Task: estimate the SCAN result for Ba2GaNbO6 (Fm-3m, cubic).
Answer: atomic volume 13.2 Å³/atom